{"compound": "ordered Cs₀.₅Rb₀.₅ZnSb", "space_group": "No. 164", "method": "PBEsol", "Debye temperature from elastic wave velocities [K]": 198.9}
{"compound": "fcc elemental silver", "system": "-0.75% (110) biaxial strain", "experiment": "unstrained Ag (Fm-3m): band gap 0 eV (a metal, no gap)", "method": "HSE06", "calculated band gap [eV]": 0.00}
{"compound": "WHfB₂", "space_group": "No. 38", "method": "rev-vdW-DF2", "electronic density of states near the Fermi level (within about 0.2 eV) [states/eV per atom]": 0.172, "mean Fermi velocity ⟨v_F⟩ [10⁵ m/s]": 5.014}
{"compound": "Ti₃Si", "space_group": "No. 59", "method": "r²SCAN", "dimensionless electron–phonon coupling λ_el-ph": 0.418, "electron mean free path at 300 K [nm]": 3.293}
{"compound": "Ta₂Ba₂O₇", "space_group": "No. 74", "system": "under +2.4% shear between [001] and [010]", "method": "DD-r2SCANH", "calculated minimum direct energy gap [eV]": 5.424}
{"compound": "ordered Ge₀.₂₅Si₀.₇₅C", "space_group": "No. 115", "system": "[001] axis strained uniaxially by -3%", "method": "HSE06", "calculated minimum direct energy gap [eV]": 2.135}
{"compound": "ordered MgTe₀.₂₅Se₀.₇₅", "space_group": "No. 221", "system": "+2% (111) biaxial strain, out-of-plane dimension fixed", "method": "HISS", "minimum optical phonon frequency ω_min at the Γ point (imaginary modes negative) [cm^-1]": 55.17}
{"compound": "ScMgNO", "space_group": "No. 123", "system": "uniaxially strained by +2.4% along [001], zero transverse strain", "method": "r²SCAN", "mean NN distance [Å]": 2.203, "shortest O–neighbor distance in the first coordination shell [Å]": 2.203, "distance from oxygen to the furthest atom in its first coordination sphere [Å]": 2.238}
{"compound": "AlBN2", "space_group": "Pmn21", "system": "+2% biaxial strain in the (100) plane", "method": "HSE06", "calculated minimum direct energy gap [eV]": 6.071}
{"compound": "InScLuMg", "space_group": "No. 216", "method": "rev-vdW-DF2", "electronic density of states near the Fermi level (within about 0.2 eV) [states/eV per atom]": 0.776, "mean Fermi velocity ⟨v_F⟩ [10⁵ m/s]": 2.963}
{"compound": "Ag₃SiF₇", "space_group": "No. 8", "system": "+4.5% (100) biaxial strain", "method": "PBEsol", "remark": "doubtful: a label or description may not fit the structure that was computed", "energy relative to the unstrained structure [meV/atom]": 8.451, "mean in-plane stress (negative in compression) [GPa]": 0.894}
{"compound": "In₂CuAgSe₂Te₂", "space_group": "No. 5", "method": "LDA", "remark": "doubtful: it includes the strain energy of another functional's geometry", "ΔH_f [eV per atom]": -0.26}
{"compound": "Y3InO6", "space_group": "R3", "method": "PBEsol", "transverse elastic wave velocity in the polycrystal [km/s]": 3.247, "Debye temperature from elastic wave velocities [K]": 450.3}
{"compound": "manganese(II) telluride", "space_group": "No. 36", "system": "+2.4% (100) biaxial strain, out-of-plane dimension fixed", "experiment": "unstrained MnTe (NiAs type, P63/mmc): band gap 1.3 eV (bulk crystal)", "method": "DD-RSH-CAM", "calculated band gap [eV]": 3.15}
{"compound": "Ga₂CuRu", "space_group": "No. 123", "method": "HSE06", "remark": "doubtful: it includes the strain energy of another functional's geometry", "ΔH_f [eV per atom]": -0.29}
{"compound": "RhNaRb₂I₅Br", "space_group": "No. 8", "method": "PBEsol", "mean high-frequency relative permittivity": 4.075, "long-wavelength index of refraction (isotropic average)": 2.019}